First-principles data

Y5Si3 (space group P63/mcm), Pt substituting for Si, 1 in 12 / PET-OMat-S (machine-learned potential) / substitution energy -0.40 eV
Ba2RuZnN (space group P4/mmm), O substituting for N, 1 in 6 / r2SCAN meta-GGA / substitution energy -2.53 eV